Calculated properties

Formula  Functional  Remark  Calculated band gap including tail states [eV]
amorphous 94SiO2–6TiO2 (mol%)  HSE06  a learned potential made the glass  5.58
amorphous Al47Mg29Ta24 oxide  r²SCAN  a learned potential made the glass  4.14
melt-quenched amorphous Si21.9Ta13.5O38.8N25.8  HSE06  a learned potential made the glass  3.12
melt-quenched amorphous Si27.8Mg10.8O51.6N9.8  HSE06  a learned potential made the glass  4.54
melt-quenched amorphous Ta15.8Si12.3La7O45.4N19.5  HSE06  a learned potential made the glass  3.57
amorphous 66.2SiO2–27.1Al2O3–6.7Y2O3 (mol%)  HSE06  a learned potential made the glass  5.75
melt-quenched amorphous La26Al14O60  HSE06  a learned potential made the glass  5.03
melt-quenched amorphous Al12.3Ta12.3La10.5O64.9  HSE06  a learned potential made the glass  5.18
amorphous 90SiO2–10TiO2 (mol%)  HSE06  a learned potential made the glass  5.55
melt-quenched amorphous Si30.8Al3O66.2  HSE06  a learned potential made the glass  6.32
melt-quenched amorphous Si14.8Mg14.4Al10.8O60.1  r²SCAN  a learned potential made the glass  4.29
amorphous Si35Mg34Al25Ti6 oxynitride with 28% N  HSE06  a learned potential made the glass  3.90
melt-quenched amorphous La18.2Si15.6Ti2.5O63.6  HSE06  a learned potential made the glass  5.25
melt-quenched amorphous Si16.3Al14.9Y5.5O63.3  HSE06  a learned potential made the glass  5.56
melt-quenched amorphous Mg24.8Al15.3Ta3.5O56.4  HSE06  a learned potential made the glass  4.68
amorphous Al70Si22Y8 oxide  HSE06  a learned potential made the glass  5.24
melt-quenched amorphous Si23Y13.1Ti2.3O44.4N17.3  HSE06  a learned potential made the glass  3.67
melt-quenched amorphous Si16.2Y9.5Al5.8Ta3.7O64.7  r²SCAN  a learned potential made the glass  4.25
amorphous Al56Y36Si8 oxide  HSE06  a learned potential made the glass  5.29
melt-quenched amorphous Si15.4Y12.3Ta6.5O65.7  HSE06  a learned potential made the glass  5.43
melt-quenched amorphous Al18.6Ta15.3O66.1  HSE06  a learned potential made the glass  5.04
melt-quenched amorphous La18.1Si8Ta5.4Al4.7O63.8  HSE06  a learned potential made the glass  5.43
amorphous Ta45Si35La20 oxynitride with 16% N  HSE06  a learned potential made the glass  4.06
melt-quenched amorphous La19.3Al11.9Si7.3O61.5  HSE06  a learned potential made the glass  5.38
melt-quenched amorphous Si22.4Al11Y4.6O49.6N12.4  HSE06  a learned potential made the glass  4.94
melt-quenched amorphous La16.9Si12.4Al8.3O62.5  HSE06  a learned potential made the glass  5.49